HSE06 hybrid DFT gives Br8 Ca3 In2 (R-3m, no. 166) a calculated bandgap energy of 4.29 eV. r2SCAN meta-GGA predicts that Ca1 Ni4 Zn1 (P-6m2, no. 187) has a ρ_calc of 6.79 g/cc, a decomposition energy (negative if stable) of -1 meV per atom, a cohesive energy per atom of 3.86 eV per atom and a density of states at the Fermi level of 0.96 per eV per atom. r2SCAN meta-GGA predicts that the Al1 Hf1 Zn2 (112) surface (P4/mmm, no. 123) has a surface energy of 1.97 J/m^2. r2SCAN meta-GGA predicts that Be3 Ir1 Pd2 (P4/mmm, no. 123) has a calculated bandgap energy of 0.00 eV. r²SCAN+rVV10 gives S3 Se1 Zn4 (P-43m, no. 215) a ρ_calc of 4.51 g/cc, a decomposition energy (negative if stable) of 8 meV per atom and a cohesive energy per atom of 3.25 eV per atom. the study of doping limits (r²SCAN+rVV10, against HSE06's band edges) predicts that Cd3 Mg2 Se5 (I-4m2, no. 119) has a depth of the n-type pinning level below the bottom of the conduction band of -0.57 eV, a p-type doping limit relative to the valence band maximum of 0.10 eV and a larger of the n-type and p-type doping limits of 0.10 eV. r²SCAN+rVV10 predicts that K2SnTe3 (P-1) has a shear modulus G of 6 GPa and an elastic modulus of 16 GPa. RPA, on RPBE's structures predicts that the (0001) surface of Tc3Ni (P63/mmc) has a CO adsorption energy (RPA) of -1.41 eV. r2SCAN meta-GGA gives the pseudobrookite cobalt dititanate (023) surface a CO adsorption energy with the functional used in this calculation of -0.58 eV, a H2O adsorption energy with the functional used in this calculation of -0.71 eV and an adsorption energy difference (CO minus H2O) with the functional used in the calculation of 0.13 eV. r2SCAN meta-GGA predicts that SmCdGa (P-62m) has a minimum anti-site pair energy of 0.32 eV. r2SCAN meta-GGA gives Al2 Bi5 O12 (C2/m, no. 12) (remark: the magnetic order is undecided) a largest local moment of 0.10 μ_B, a magnetisation μ_0M of 0.05 T, a modulus of the electron spin polarization P(E_F) of 72 % and a min(E_non-FM) − E_FM of 2 meV per magnetic atom. r²SCAN+rVV10 predicts that perovskite LaPdO3 has a shear modulus G of 33 GPa and an elastic modulus of 93 GPa. r²SCAN+U, scaled to measurement gives F2 Mg3 O10 Si4 (P-1, no. 2) a Mn²⁺ emission energy (r2SCAN+U) of 1.72 eV. r2SCAN meta-GGA predicts that the Ti2 Zr1 (10-11) surface (P6/mmm, no. 191) has a vacuum work function of 3.75 eV. DFT (PBEsol) gives Tc3 Th5 (P63/mcm, no. 193) an atomic volume of 24.2 A^3/atom. r2SCAN meta-GGA predicts that the (0001) surface of YbCuAl2 (R-3m) (remark: on the YbCu2 side of (0001), next to Cu and Yb) has a r²SCAN co-adsorption energy of adjacent CH4 fragments of -0.12 eV.